formula & symmetry & case & functional & result \\
\hline
CsBa6HfRu4O18 & R3m & - & r2SCAN+rVV10 & volume per atom 15.9 Å^3/atom \\
Ba8Zn4TaW3O24 & No. 221 & neutral O vacancy, O-rich & DFT (r2SCAN) & energy of formation 0.01 eV \\